BiAgOS (P4/nmm, tetragonal) | HSE06+D3 | theoretical minimum direct energy gap 1.84 eV | crystallographic density Dx 8.98 g/cm³ | energy relative to competing phases 12 meV/atom
P14S6 (P1, triclinic) | r2SCAN+D4 | theoretical bandgap energy 1.90 eV
Mn2LuO5 (Pbam, orthorhombic) | r2SCAN+U | maximum atomic magnetic moment μ_max 3.27 Bohr magnetons | magnetic polarization J 0.00 T | energy by which FM order is favored over the best competing order -8 meV per magnetic atom
Mg4Li2GeAs2 (P-3m1, trigonal) | r²SCAN | cell volume per atom 20.4 A^3/atom
NiCoTh2 (Amm2, orthorhombic) | r²SCAN | crystallographic density Dx 11.46 g/cm³ | energy relative to competing phases 2 meV/atom | cohesive energy 5.59 eV atom⁻¹ | N(EF) 0.68 per eV per atom
MoO2H (P2_1, monoclinic) | HSE06 | theoretical minimum direct energy gap 2.84 eV | crystallographic density Dx 6.07 g/cm³ | energy relative to competing phases 29 meV/atom
EuB2O3F2 (P31m, trigonal) | HSE06+D3 | theoretical minimum direct energy gap 4.93 eV | crystallographic density Dx 5.51 g/cm³
MoNbLaKO6 (P6_3/mmc, hexagonal) | r²SCAN | crystallographic density Dx 5.89 g/cm³ | energy relative to competing phases 77 meV/atom | cohesive energy 6.17 eV atom⁻¹
Bi12HgFe4 (Im-3, cubic) | PBE | net magnetic moment μ 0.00 μ_B/atom
Mn2O3 (Pmma, orthorhombic) | r²SCAN | shear modulus μ 64 GPa | Young's modulus of elasticity 172 GPa
LaRuSi2 (P21/m) | r²SCAN | net magnetic moment μ 0.00 μ_B/atom
MoBaO2F (P4/mmm, tetragonal) | PBE | cell volume per atom 14.5 A^3/atom
ZrO2 (C2/m, monoclinic) | PBEsol | theoretical bandgap energy 4.42 eV [expt.: ZrO2 (phase not stated): band gap 5.8 eV]
Zr5Zn3 (P63/mcm) | PBE | cell volume per atom 19.9 A^3/atom
Na2CuBe3P3 (Imm2) | r2SCAN+rVV10 | net magnetic moment μ 0.00 μ_B/atom
Li7N2F (C2/c, monoclinic) | PBE | cell volume per atom 11.1 A^3/atom